{"formula": "Ga₈SbAs₇", "sg": "F4̄3m", "xc": "GW (G₀W₀@r2SCAN)", "calculated band gap [eV]": 0.97}
{"formula": "K₂Au(HF₂)F₄", "sg": "P1̄", "xc": "r²SCAN", "calculated band gap [eV]": 3.14}
{"formula": "Sr₂CrBr₆", "sg": "P2₁/c", "xc": "HSE06", "calculated band gap [eV]": 2.94}
{"formula": "Sr₃Gd₄O₉", "sg": "R3", "xc": "HSE06", "calculated band gap [eV]": 4.75}